First-principles data

formula, symmetry, case, functional, result, experiment
Mg2BeAsBr3, "P-3m1, trigonal", -, G0W0@r²SCAN (with r²SCAN's spin-orbit coupling added), calculated least direct gap by G0W0 with spin-orbit coupling 3.43 eV; calculated excess of the least direct gap over the band gap by G0W0 with spin-orbit coupling 0.70 eV, -
HfTe3O8, "Ia-3, cubic", -, HSE, formation energy -1.64 eV/atom, -
CsTa13GaBi4, Pmmm, (001) surface, r²SCAN, work function 1.14 eV, -
Ca3C24F2, "P6/mmm, hexagonal", -, r²SCAN+rVV10, formation energy -0.41 eV/atom, -
NaSH, "P4/nmm, tetragonal", -, r²SCAN+rVV10, net magnetic moment 0.00 μB/atom, -
In2O3, C2/m, -, r²SCAN, calculated least direct gap 1.62 eV, In2O3 (Ia-3): band gap 2.6 eV
Ta3VN4 (tantalum vanadium nitride), "P-6m2, hexagonal", (10-11) facet, r²SCAN, surface energy 2.93 J/m2, -
Rb5AuSe2, I4/mcm, -, r²SCAN+rVV10, net magnetic moment 0.00 μB/atom, -
Sr3(BO3)As, "P6_3/mmc, hexagonal", -, HSE, calculated least direct gap 2.96 eV, -
LiCaYMoO6, "Pc, monoclinic", -, r²SCAN, shear modulus 59 GPa; Young's modulus 150 GPa, -
phenacite-type Li2WO4, -, -, PBE0, net magnetic moment 0.00 μB/atom, -
Ca3CdO4 (calcium cadmium oxide), "Cmmm, orthorhombic", -, HSE, calculated band gap 4.19 eV, -
intermetallic Sc2NiAl, "Fm-3m, cubic", treated as non-magnetic, r²SCAN+rVV10, volume 17.5 Å³/atom, -
BiCuO2, C2/c, -, r²SCAN+U+rVV10, net magnetic moment 0.00 μB/atom, -
Ag10Te (silver telluride), "P4/nmm, tetragonal", -, r²SCAN+rVV10, net magnetic moment 0.00 μB/atom, -
NbMn2Co4Sb4 (niobium manganese cobalt antimonide), "P4/mmm, tetragonal", "double counting: fixed, kelvin: 600", "r²SCAN+DMFT at 600 K with a fixed double counting, paramagnetic", paramagnet's gap by DMFT 0.0 eV; paramagnet's largest lasting local moment along one axis by DMFT 3.88 μB; largest instantaneous local moment along one axis by DMFT 3.98 μB, -
YCoC (yttrium cobalt carbide), "P4_2/mmc, tetragonal", (101) facet, "learned potential, on a structure that it relaxed and DFT didn't", "adsorption energy of H by a learned potential, on a structure that it relaxed and DFT didn't -0.65 eV", -
Ce2Ir3Al9, Cmcm, -, r²SCAN, volume 17.0 Å³/atom, -
intermetallic Sr2La2Bi3, "I2_13, cubic", -, r²SCAN+rVV10, net magnetic moment 0.14 μB/atom, -
Al2Ti3Se8Br2, "R-3m, rhombohedral", -, r²SCAN+rVV10, formation energy -1.10 eV/atom, -
Sc17Ti4Ta4C21, P-1, (10-1) surface, r²SCAN, ionization energy 2.91 eV, -
LiGe10MoTe8Se4(10-12) surface, "P3m1, trigonal", -, r²SCAN+rVV10, surface energy 0.41 J/m2, -
half-Heusler LuPtSb, "F-43m, cubic", -, r²SCAN, density 11.93 g/cm³; energy above competing phases -215 meV/atom; cohesive energy 5.50 eV/atom, -
Mg26ZnS27 (magnesium zinc sulfide), "F-43m, cubic", -, r²SCAN, "density-of-states mass of the electrons 0.28 mₑ; density-of-states mass of the holes 6.00 mₑ; electrons' least distance to the next band, among the states near their edge 0.66 eV; electron mass in the lightest direction 0.28 mₑ; electron mass in the heaviest direction 0.28 mₑ; distance from the electrons' edge to the other spin's 0.00 eV", -
Sr3LuGaO6 (strontium lutetium gallium oxide), "R-3c, rhombohedral", -, HSEsol, formation energy -2.93 eV/atom, -
U3Zr4P8 (uranium zirconium phosphide), "R-3m, rhombohedral", -, r²SCAN, shear modulus 64 GPa; Young's modulus 157 GPa, -
CaBiZnVO6, "P2_1, monoclinic", -, r²SCAN, formation energy -2.22 eV/atom, -
Nb7VN12 (niobium vanadium nitride), "Pm, monoclinic", -, r²SCAN, density 7.36 g/cm³; energy above competing phases 46 meV/atom; cohesive energy 6.45 eV/atom; states at Fermi level 0.18 per eV per atom, -
Bi2Sb2F15, "P1, triclinic", -, HSEsol, calculated least direct gap 5.22 eV; calculated band gap with spin-orbit coupling 4.92 eV; density 5.01 g/cm³; energy above competing phases 5 meV/atom, -
LiCr4N5, I4/m, -, r²SCAN, net magnetic moment 0.00 μB/atom, -
TiO(SO4), "P4/n, tetragonal", -, r²SCAN+U, formation energy -2.23 eV/atom, TiO(SO4) (phase not stated): formation enthalpy -1637 kJ/mol (298 K)
Ba8O7(O2), "P4/mbm, tetragonal", -, r²SCAN, shear modulus 37 GPa; Young's modulus 95 GPa, -